Computed values

1. amorphous InGaZnO4 (cooled at 270 K/ps), O atom (bonded to 3 In and 1 Zn; 3.12 Å from the defect) at interstitial H (charge -1; as a hydroxyl; nearest metals Zn at 2.6 Å, In at 2.7 Å, In at 2.7 Å, In at 2.7 Å and In at 2.9 Å): LAK on r²SCAN geometries (remark: such values missed their lab check; a learned potential made the glass; it may ionize in a larger cell; metals trap two of the electrons, and in HSE06 such forms are almost never as stable as charge +1) NQCC C_Q for ¹⁷O -2.18 MHz